Calculated properties

When a neutral Be vacancy defect (Vac$_{\mathrm{Be}}$) in orthorhombic RbBeCl$_3$ in Cmc2$_1$, orthorhombic (supercell size: 30 atoms) is calculated with r²SCAN, the mean outward shift of the defect site's first shell of neighbours is -0.238 Å and the largest shift of a host atom is 1.448 Å.